Computed values

1. rhombohedral VSe2H (R3m): LDA calculated electronic band gap 0.8 eV
2. orthorhombic Na3Ba2SrAsSb2 (Amm2): DD-r²SCANH calculated electronic band gap 1.7 eV